Calculations on a (101)-oriented surface of HfVAu₄ [#123] (12.8 Å film) with DFT (r2SCAN) yield a mean density of states in a window of roughly ±0.2 eV centred on E_F of 0.570 states/eV per atom, an electron spin polarization in an energy window around E_F of 19.34 % and a highest spin magnetic moment among all atomic sites of 2.487 μ_B.
Calculations on ordered Zr₀.₅Ti₁.₅N [#38] with DFT-PBEsol (remark: without LO-TO splitting) yield a highest Γ-point phonon frequency of 620 cm-1.
Calculations on a (100)-oriented surface of CaAuAl [#129] (6.4 Å film) with DFT-PBEsol yield a vacuum work function of 3.43 eV.
With DFT (r2SCAN), we obtain for neutral interstitial C in CoNiSi₄ [#59] (24-atom cell) a mean density of states in a window of roughly ±0.4 eV centred on E_F of 0.213 states/eV per atom.
With DFT-PBEsol, we obtain for Rb2NiCl5 [I4mm] a Voigt–Reuss–Hill shear modulus of 6.87 GPa, an isotropic Young's modulus in the Voigt–Reuss–Hill (VRH) scheme of 17.73 GPa, a C11 of 21.82 GPa, a C12 of 9.05 GPa, a C13 of 11.25 GPa and a C33 of 20.17 GPa.
Calculations on a neutral Sn vacancy (site 3 of 4) in CdSn₇O₈ [#25] (32-atom cell) with vdW-DF-C09 yield a mean density of states in a window of roughly ±0.4 eV centred on E_F of 0.153 states/eV per atom.
Calculations on CoPdMnNi [#12] with DFT-PBEsol yield an a of 4.426 Å, a unit cell dimension b of 2.553 Å, a lattice parameter c of 16.52 Å, a density of 9.969 g cm⁻³, a mean NN distance of 2.461 Å and an average distance d_avg from Co to the 12 nearest atoms of 2.492 Å.
Calculations on a Lu-for-W substitution in WAl₅ [#182] (1 in 8) with hybrid DFT (HSE06) yield a mean density of states in a window of roughly ±0.4 eV centred on E_F of 0.185 states/eV per atom.
With MACE-MPA-0 (machine-learned potential), we obtain for In₂AlNP₂ [#44] (remark: without LO-TO splitting) a highest Γ-point phonon frequency of 449 cm-1.
Calculations on a (100)-oriented surface of BaAg₂Al₂ [#129] (9.2 Å film) with SOGGA yield a mean density of states in a window of roughly ±0.2 eV centred on E_F of 0.669 states/eV per atom.
Calculations on Zn substituting for Al (site 4 of 4) in Ga4Al4P7As [R3m] (1 in 12) with DFT (r2SCAN) yield an a of 3.880 Å, a lattice parameter c of 76.11 Å, a mean distance between the dopant and its 4 nearest neighbours of 2.369 Å and a change in average atomic volume of -0.151 %.
With hybrid DFT (HSE06), we obtain for a neutral La vacancy (next to 3 As, 1 Sb and 2 Te) in La₄SbAs₂Te [#10] (32-atom cell, from the pure elements) (remark: doubtful: it includes the strain energy of another functional's geometry) a defect formation energy of 4.06 eV.
Calculations on a Sb-for-Si substitution in B2 iron monosilicide (1 in 16) with DFT-PBEsol yield a mean density of states in a window of roughly ±0.4 eV centred on E_F of 0.661 states/eV per atom.
Calculations on a (100)-oriented surface of SrLaNiO₄ [#107] (3.8 Å film) with PBEsol+DMFT yield a calculated VBM–CBM gap of 0.00 eV.
Calculations on ordered Hf₀.₅Zr₀.₅Ir₂ [#216] with DFT-PBEsol yield a highest zone-center phonon frequency of the computed cell of 262.3 cm-1, a Poisson's ratio from the Hill-averaged bulk and shear moduli of 0.282, a v_L (polycrystal) of 5.136 km/s, a v_t (polycrystal) of 2.828 km/s and an elastic Debye temperature θ_D of 369.1 K.
With DFT (r2SCAN), we obtain for a (100)-oriented surface of Pt₂Ni₅Ga₂ [#12] (10.5 Å film) a mean NN distance of 2.440 Å, a slab thickness d between the centres of the outermost atoms of 9.749 Å and a minimum nearest-neighbour distance of 2.352 Å.
With MS1, we obtain for a K-for-Ba substitution (site 2 of 2) in Ba₃ZrFe₂O₉ [#164] (1 in 9) (remark: doubtful: the cells may differ in a second way, such as a distortion that only some of them made, so their differences needn't come from the stated change) a calculated width of the largest electronic gap close to E_F of 0.689 eV and a calculated E_gap (HOMO-LUMO) of 0.689 eV.
Calculations on neutral antisite Co on the Pt sublattice (next to 4 Co, 1 Cu and 7 Pt) in CoPt₃Cu₂ [#25] (36-atom cell) with hybrid DFT (HSE06) yield a mean density of states in a window of roughly ±0.4 eV centred on E_F of 0.412 states/eV per atom, an electron spin polarization in an energy window around E_F of -11.43 %, a total spin moment m_s of the cell of 18.35 μ_B and a highest spin magnetic moment among all atomic sites of 2.469 μ_B.
Calculations on MgScInS₄ [#74] with OFR2 yield a calculated width of the largest electronic gap close to E_F of 0.882 eV and a calculated E_gap (HOMO-LUMO) of 0.882 eV.
Calculations on a (010)-oriented surface of Na₅InO₄ [#59] (3.8 Å film) with DFT-PBEsol yield an ionization energy of 3.55 eV.
Calculations on Sc₃SiSe [#11] with DFT-PBEsol yield a bulk elastic modulus of 77 GPa.
With DFT (r2SCAN), we obtain for neutral antisite Sc on the Pd sublattice (site 2 of 2) in ScHfPd₆ [#194] (32-atom cell) an average nearest-neighbor outward relaxation at the defect site of 0.025 Å and a maximum change in position of a host atom of 0.203 Å.
With DFT-PBEsol, we obtain for FeCo₄Ga₃ [#166] a mean density of states in a window of roughly ±0.4 eV centred on E_F of 0.581 states/eV per atom, an electron spin polarization in an energy window around E_F of 3.58 % and a highest spin magnetic moment among all atomic sites of 2.768 μ_B.
When bulk As2O3 (monoclinic, P21/c) is measured, the band gap is 4.0 eV. Calculations on a 2D form of arsenic trioxide [#4] (2 layers) with DFT (LDA) yield a calculated direct band gap of 3.683 eV.
With BEEF-vdW, we obtain for a (101̄0)-oriented surface of Cu₁₁Al [#189] (11.4 Å film) (remark: doubtful: it includes the strain energy of another functional's geometry) a surface formation energy of 1.54 J m-2.
Calculations on a (101̄1) thin film of CoPt₄ (about 7 Å thick ({733} on the underlying cubic axes), with Ni for the outermost Pt) with hybrid DFT (HSE06) (remark: doubtful) yield a vacuum work function of 4.82 eV.
Calculations on a neutral Mo vacancy in TiMo2Ge6 [C222] (36-atom cell, from the pure elements) with DFT (r2SCAN) yield a defect formation energy of 1.84 eV.
Calculations on the (11-20) surface of Sr2CuO2Br [R-3m] (6.0 Å film) with HSEsol yield an ionization energy of 4.30 eV.
Calculations on an In-for-Al substitution in Sc₂Al [#194] (16.7% In) with DFT (r2SCAN) yield an a of 4.916 Å, a lattice parameter c of 6.195 Å, a mean distance between the dopant and its 11 nearest neighbours of 3.142 Å and a change in average atomic volume of 1.435 %.
Calculations on a (010)-oriented surface of LaBiO₃ [#14] (9.5 Å film) with HISS+SOC yield a calculated VBM–CBM gap of 3.87 eV.
With DFT (r2SCAN), we obtain for Ti₂NbZn₃ [#123] a mean density of states in a window of roughly ±0.2 eV centred on E_F of 0.866 states/eV per atom.
Calculations on Ti₂Nb₂Mo₅ [#71] with rMS-RPBEl yield a mean density of states in a window of roughly ±0.4 eV centred on E_F of 0.945 states/eV per atom.